Simulation summary

| Formula | Case | Method | Remark | Result |
|---|---|---|---|---|
| the reaction PF* → F* + P* on Ir(111) | - | rev-vdW-DF2 | not checked against measurements | reaction energy at infinite separation of the adsorbed species 0.58 eV |
| surface reaction AlH3I(ads) + ScI2(ads) → AlH2I(ads) + ScHI2(ads) on Al/Sc-terminated Al3Sc(111) | - | RPBE//rev-vdW-DF2 | this method puts whole depositions too far uphill; a pose with a barely broken bond is lower | reaction energy at infinite separation of the adsorbed species -0.48 eV |
| reaction Ru(EtCp)(dmpd)* + O* → Ru(dmpd)* + cyclo[C(CH2CH3)(O)CHCHCHCH]* on Ru(0001) | dmpd: 2,4-dimethylpentadienyl | RPBE//rev-vdW-DF2 | this method puts whole depositions too far uphill; an adsorbed state has a lower form, perhaps behind a barrier | reaction energy at infinite separation of the adsorbed species -0.09 eV |
| CCHCHC(a) → CHCHC(a) + C(a) on the molybdenum (321) surface | - | optB88-vdW//rev-vdW-DF2 | not checked against measurements | reaction energy at infinite separation of the adsorbed species -0.07 eV |
| fluorinated monoclinic ZrO2(-111), with 18.0 F per nm² | etch step *ZrF5 + HCl(g) → *ZrF5-Cl + H (on 1 O) (HCl splitting its H-Cl bond), cell area 1.33 nm² | RPBE//r2SCAN+rVV10 | not checked against measurements; a surface atom is also pulled from its site; other bonds change too; the product isn't quite the equation's; the surface is metastable, as it has a lower form | ΔE_rxn from isolated reactants to product 0.73 eV |
| the reaction cyclo[CH2CH2CH2CHCH]* → cyclo[CH2CH2CHCHCH]* + H* on Si-terminated Mo5Si3(110) | - | RPBE//rev-vdW-DF2 | not checked against measurements | reaction energy at infinite separation of the adsorbed species 0.53 eV |
| surface step RhCl3* + Zn* → RhCl2* + ZnCl* on the (111) face of rhodium | - | optB88-vdW//rev-vdW-DF2 | this method puts whole depositions too far uphill | reaction energy at infinite separation of the adsorbed species -0.09 eV |
| the reaction Ti(CH3CH(CH3)O)* → Ti* + CH3CH(CH3)O* on Si-terminated C54-TiSi2(111) | - | optB88-vdW//rev-vdW-DF2 | this method puts whole depositions too far uphill | reaction energy at infinite separation of the adsorbed species 0.96 eV |